Simulation summary

- GaAs (F-43m), Bi on As's site at the Ga core of the Frank partial of vacancy type, Burgers vector 1/3⟨111⟩, line along ⟨110⟩, fault plane (111), lowest core structure found, one defect per 16.0 Å of line: DFT (r2SCAN) nearest-neighbor distance of Bi at the dislocation core, charge state 0 2.71 Å, net atomic charge of Bi at the dislocation core from Löwdin population analysis, charge state 0 0.17 e, separation between the most favourable binding site and the centre of the dislocation core in charge state 0 5.3 Å, excess Voronoi cell volume in the defect-free core at its preferred segregation site (charge state 0) 14.7 %